Computed values

Task: estimate the RPBE result for hydrogen grain boundary diffusion in fcc iridium at the Σ9 (221)[1-10] symmetric tilt GB (remark: the same calculation in r2SCAN missed its lab check).
Answer: segregation energy from its most stable site in bulk Ir (negative if bound) -0.78 eV

Task: estimate the DFT-PBEsol result for N diffusion along the coincidence interface of Ir(111) with N-terminated wurtzite AlN(000-1) (lattices matched 4:3 by surface cells, in-plane rotation 30°, AlN lattice strained to fit by 1% and 1%) (remark: the same calculation in r2SCAN missed its lab check; an idealized interface).
Answer: segregation energy from its most stable site in bulk Ir (negative if bound) -1.90 eV